Calculated properties

| formula | symmetry | system | functional | remark | result |
|---|---|---|---|---|---|
| ordered Cd0.75Hg0.25S0.75Se0.25 | P4/mmm | - | SOGGA | - | density of states within about 0.2 eV of the Fermi energy 0.168 states/eV per atom |
| TaW2Ru | Fm-3m | on the lattice of TaW2Ag | r2SCAN | - | density of states within about 0.2 eV of the Fermi energy 0.800 states/eV per atom |
| CoIr5Ta2 | Amm2 | - | r2SCAN | - | density of states within about 0.2 eV of the Fermi energy 0.439 states/eV per atom |
| Ga2V | P6_222 | - | AM05 | - | density of states within about 0.2 eV of the Fermi energy 0.883 states/eV per atom |
| Al2AuGeSr | I4mm | on the lattice of SrAuIn2Ge | r2SCAN | - | density of states within about 0.2 eV of the Fermi energy 0.277 states/eV per atom |
| CoFe3Mn3Pt | P4mm | - | WC | - | density of states within about 0.2 eV of the Fermi energy 1.500 states/eV per atom; DOS spin polarization near EF -17.66 %; maximum spin magnetic moment on a single atom 3.081 μ_B |
| NiRu3W2 | Cm | - | rev-vdW-DF2 | - | density of states within about 0.2 eV of the Fermi energy 1.077 states/eV per atom |
| Ge2HfNi | Pmn2_1 | -1.5% biaxial strain in the (100) plane | WC | - | density of states within about 0.2 eV of the Fermi energy 0.397 states/eV per atom |
| Sb3Se4 | R-3m | -3.6% uniaxial strain along [11-20] | r²SCAN+rVV10 | - | density of states within about 0.2 eV of the Fermi energy 0.255 states/eV per atom |
| orthorhombic CuO2Sr | - | at 15 GPa | PBEsol | - | density of states within about 0.2 eV of the Fermi energy 0.163 states/eV per atom |
| AgAl4 | R-3m | - | optB86b-vdW | - | density of states within about 0.2 eV of the Fermi energy 0.322 states/eV per atom |
| GaHfSc | P4/nmm | on the lattice of ScHfSn | vdW-DF-C09 | - | density of states within about 0.2 eV of the Fermi energy 0.926 states/eV per atom |
| Au3Ni4Si | P4/mmm | at 9 GPa | PBEsol | - | density of states within about 0.2 eV of the Fermi energy 0.813 states/eV per atom |
| Hf2VPt | P4/mmm | - | LDA | - | density of states within about 0.2 eV of the Fermi energy 0.950 states/eV per atom; average electron speed at the Fermi level 3.736 10⁵ m/s |
| Ag2Co3Cu2 | I4mm | - | r2SCAN | - | density of states within about 0.2 eV of the Fermi energy 0.474 states/eV per atom; DOS spin polarization near EF -47.72 %; maximum spin magnetic moment on a single atom 1.994 μ_B |
| Al4MnPd5 | P4/mmm | - | HSE06 | not the ground state; doubtful | density of states within about 0.2 eV of the Fermi energy 0.302 states/eV per atom |
| BGeSi2 | C2/m | - | BLYP | doubtful: a label or description may not fit the structure that was computed | density of states within about 0.2 eV of the Fermi energy 0.468 states/eV per atom |
| CaPdSb | P6_3/mmc | on the lattice of SrPdSb | PBEsol+SOC | - | density of states within about 0.2 eV of the Fermi energy 0.819 states/eV per atom |
| Co3NbRuTa | R3m | - | LDA | - | density of states within about 0.2 eV of the Fermi energy 1.581 states/eV per atom; maximum spin magnetic moment on a single atom 0.000 μ_B |
| S2TaTe2Zr | P3m1 | -3.6% uniaxial strain along [1-100] | LDA | - | density of states within about 0.2 eV of the Fermi energy 0.589 states/eV per atom |
| Ag2CuN | C2/m | on the lattice of CuAg2O | HSE06 | - | density of states within about 0.2 eV of the Fermi energy 0.103 states/eV per atom |
| Au2GdSi2 | P4/nmm | - | HSE06 | - | density of states within about 0.2 eV of the Fermi energy 0.236 states/eV per atom; DOS spin polarization near EF 5.62 %; maximum spin magnetic moment on a single atom 7.097 μ_B |
| AuCoCuNi2 | P4mm | +1.6% biaxial strain in the (001) plane, other dimensions held | HSE06 | doubtful: the cell isn't fully relaxed | density of states within about 0.2 eV of the Fermi energy 0.291 states/eV per atom; DOS spin polarization near EF -16.16 %; maximum spin magnetic moment on a single atom 1.958 μ_B; energy difference ΔE with respect to the unstrained lattice -12.53 meV/atom; average of the two in-plane principal stresses (tension taken as positive) 3.283 GPa |
| NbRu5Si4 | P4/mmm | - | v2-sregTM | - | density of states within about 0.2 eV of the Fermi energy 0.382 states/eV per atom |
| FeSi2Zr2 | C2/m | -0.5% uniaxial strain along [001] | LDA | - | density of states within about 0.2 eV of the Fermi energy 0.559 states/eV per atom |
| Ba2Br2Fe2OSe2 | I4/mmm | - | PBEsol | - | density of states within about 0.2 eV of the Fermi energy 0.498 states/eV per atom; DOS spin polarization near EF -53.78 %; maximum spin magnetic moment on a single atom 3.319 μ_B |
| BaZnGa2 | Cmcm | - | r²SCAN+SOC | - | density of states within about 0.2 eV of the Fermi energy 0.302 states/eV per atom |
| Cu2Gd | Imma | +1.5% biaxial strain in the (001) plane | PBEsol | - | density of states within about 0.2 eV of the Fermi energy 0.706 states/eV per atom; DOS spin polarization near EF -11.16 %; maximum spin magnetic moment on a single atom 7.021 μ_B; energy difference ΔE with respect to the unstrained lattice 2.375 meV/atom; average of the two in-plane principal stresses (tension taken as positive) 1.521 GPa |
| Sb2STe2 | Imm2 | on the lattice of In2STe2 | TPSS | - | density of states within about 0.2 eV of the Fermi energy 0.336 states/eV per atom |
| Al3Cu4 | I4/mmm | - | PBEsol | - | density of states within about 0.2 eV of the Fermi energy 0.192 states/eV per atom |
| Al3In2N2Sb3 | Cm | - | r²SCAN+D3(BJ) | - | density of states within about 0.2 eV of the Fermi energy 0.094 states/eV per atom |
| FeNbRh2 | P4/mmm | - | WC | - | density of states within about 0.2 eV of the Fermi energy 0.957 states/eV per atom; average electron speed at the Fermi level 2.878 10⁵ m/s; DOS spin polarization near EF -60.53 %; maximum spin magnetic moment on a single atom 2.786 μ_B |